Simulation summary

compound, symmetry, case, functional, V/N [A^3/atom]
CoPdO3, R3c, R3 order with 100% unlike pairs, PBEsol, 10